With DFT (PBEsol), we obtain for CsRbHg3Sn2S8 in P1 (remark: doubtful) a hole effective mass (harmonic mean over directions) of 1.163 m_0.
With DFT (PBEsol), we obtain for Al_Zn (site 1 of 4) in monoclinic ordered Mg₀.₅Zn₀.₅Se in Cm (1 in 8) (remark: doubtful) an energy of substitution of 0.86 eV.
Calculations on neutral V_Tl in tetragonal TlCuF₃ in I4/mcm (30-atom cell) with r²SCAN+SOC yield an average DOS within approximately ±0.4 eV of the Fermi level of 0.273 states/eV per atom.
With HSE12, we obtain for the (101̄0) surface of trigonal Nb₅Mo₄ in P3̄m1 (7.8 Å film) an E_vac − E_F of 3.75 eV.
With DFT (r2SCAN), we obtain for monoclinic Sc₈RuPtPd₄Zn₂ in C2/m an average DOS within approximately ±0.4 eV of the Fermi level of 0.583 states/eV per atom and a mixing enthalpy with respect to R3̄m Sc₄RuPd₂Zn and R3̄m Sc₄PtPd₂Zn of -3.572 meV per atom.
Calculations on the (112̄0) surface of rhombohedral Cd₃HgS₂Se₂ in R3m (8.4 Å film) with hybrid DFT (HSE06) yield a surface energy γ of 0.28 J/m^2.
Calculations on the (100) surface of Ca2Pb in Pnma (11.0 Å film) with DFT (r2SCAN) yield an E_vac − E_VBM of 2.84 eV.
Calculations on a two-dimensional structure of monoclinic RhSbS₃ in P2₁/m (1 layer) with rVV10 yield a computed energy band gap of 0.37 eV.
Calculations on B substituting for Ge in clinopyroxene MgGeO3 in C2/c (1 in 8) with PBEsol+D3 yield a net magnetic moment of the simulation cell (spin only) of 1 μB and a largest on-site spin moment of 0.666 μB.
With hybrid DFT (HSE06), we obtain for neutral Vac_Sn in cubic V₆AlSn in Pm3̄ (32-atom cell, from the pure elements) (remark: doubtful: it includes the strain energy of another functional's geometry) a formation energy of 3.90 eV.
Calculations on the (100) surface of tetragonal Pt₄Cu₃ in I4/mmm (4.1 Å film) with DFT (PBEsol) yield an E_vac − E_F of 5.10 eV.
With DFT (r2SCAN), we obtain for a neutral La-on-Ag antisite (next to 6 Ag, 3 Ba, 4 Ca and 1 La) in BaCa2LaAg4 in R-3m (32-atom cell, from the pure elements) a formation energy of 1.63 eV.
Calculations on the (001) surface of monoclinic Pt₃Sn₄ in C2/m (16.2 Å film) with hybrid DFT (HSE06) yield a computed energy band gap of 0.00 eV.
Calculations on neutral V_Cu in rhombohedral MgSc₄PtCu₂ in R3̄m (32-atom cell) with hybrid DFT (HSE06) yield an average DOS within approximately ±0.4 eV of the Fermi level of 0.589 states/eV per atom.
Calculations on Hf_Sc (site 4 of 4) in monoclinic YSc₄AlN₆ in Pm (1 in 16) with DFT (PBEsol) (remark: doubtful: it relaxed to a cell whose proportions differ from the given one's by over 8%) yield an energy of substitution of -0.51 eV.
Calculations on rhombohedral Ru₃Rh₃Co in R3m with MACE-MPA-0 (machine-learned potential) (remark: without LO-TO splitting) yield a highest optical phonon frequency at Γ of 249 cm-1.
Calculations on Ir_Cd in zinc-blende cadmium monosulfide (1 in 16) with hybrid DFT (HSE06) yield a lattice parameter along the a axis of 5.860 Å, a ⟨d⟩ from the doped site to its 4 NNs of 2.392 Å and a relative change in volume per atom of -1.292 %.
Calculations on the (110) surface of Pb2SSe in I41/amd (8.5 Å film) with HISS+SOC (remark: doubtful: it includes the strain energy of another functional's geometry) yield a surface energy γ of 0.19 J/m^2.
With DFT (PBEsol), we obtain for neutral V_W (site 4 of 4) in tetragonal TiW₇ in P4/mmm (32-atom cell) an average DOS within approximately ±0.4 eV of the Fermi level of 0.572 states/eV per atom.
With hybrid DFT (HSE06), we obtain for the (112̄0) surface of hexagonal Ti₄AlC₂S in P6̄m2 (7.8 Å film) an E_vac − E_F of 3.30 eV.
With DFT (r2SCAN), we obtain for the (100) surface of orthorhombic Tl₂TiO₃ in Pnma (6.3 Å film) an E_vac − E_VBM of 5.36 eV.
Calculations on orthorhombic Sr₂Bi₃ in Pnna with PET-MAD-S 1.6 (machine-learned potential) yield an E_f of -0.86 eV per atom.
Calculations on Sb substituting for Sn (12-fold site) in ZrTi6Sn4 in C2/m (1 in 12) with AM05 yield an average DOS within approximately ±0.4 eV of the Fermi level of 1.049 states/eV per atom.
Calculations on Al substituting for Sn in L12 Pt3Sn in Pm-3m (1 in 8) with r²SCAN+SOC yield an energy of substitution of -1.42 eV.
Calculations on neutral V_Ni (next to 8 Co and 4 Ni) in monoclinic Co₄Ni₃Ag in P2/m (32-atom cell, from the pure elements) with optPBE-vdW (remark: doubtful: it includes the strain energy of another functional's geometry) yield a formation energy of 1.72 eV.
Calculations on rhombohedral Rh₃InGaS₂ in R3̄m with hybrid DFT (HSE06) yield a volume per atom of 16.8 A^3/atom.
With MACE-MPA-0 (machine-learned potential), we obtain for orthorhombic Cu₈GaSiGe in Imm2 a bulk modulus of 116 GPa.
Calculations on the (11-20) surface of Li4SrAs2 in R-3m (10.9 Å film) with hybrid DFT (HSE06) yield a mean nearest-neighbour distance of 2.605 Å, a z_max − z_min of the slab's atomic positions of 8.897 Å and a shortest nearest-neighbor distance of 2.402 Å.
With hybrid DFT (HSE06), we obtain for cubic ScPdNi₄ in F4̄3m an average DOS within approximately ±0.4 eV of the Fermi level of 0.591 states/eV per atom.
Calculations on Ru_Fe in rhombohedral SrSc₂FeO₆ in R3̄ (1 in 4) with r²SCAN+rVV10 yield an average DOS within approximately ±0.4 eV of the Fermi level of 0.133 states/eV per atom, a degree of spin polarisation around E_F of 92.69 %, a net magnetic moment of the simulation cell (spin only) of 16 μB and a largest on-site spin moment of 3.589 μB.
Calculations on neutral V_Pb (site 2 of 2) in orthorhombic MgPb₄S₅ in Immm (30-atom cell, from the pure elements) with SevenNet-l3i5 (machine-learned potential) yield a formation energy of 1.27 eV.
With r²SCAN+D3(BJ)-ATM+SOC, we obtain for neutral V_Sc (5-fold site) in rhombohedral Sc₃Pd₂ in R3̄ (30-atom cell) an average DOS within approximately ±0.4 eV of the Fermi level of 0.973 states/eV per atom.